Computed values

Q: What does DFT (PBEsol) give for Ta$_3$NbO$_{10}$ in Pm ((001) in-plane biaxial strain of -1.2%)?
A: The hole mass (harmonic mean over directions) is 1.955 m_e, the energy relative to the unstrained cell is 3.989 meV/atom and the mean in-plane stress, positive in tension is -3.302 GPa.

Q: What does MACE-MPA-0 (machine-learned potential) give for Nb$_3$Co$_3$Cu$_2$Al$_4$ in C222?
A: The volume is 14.4 Å³ per atom.

Q: What does DFT (PBEsol) give for Heusler Co$_2$FeIn in Fm$\bar{3}$m?
A: The mean Fermi velocity is 5.556 10⁵ m/s and the largest spin moment on one atom is 2.776 μB.

Task: estimate the DFT-LDA result for Pb2Zn2S3Se in P3m1.
Answer: electron effective mass 0.67 electron masses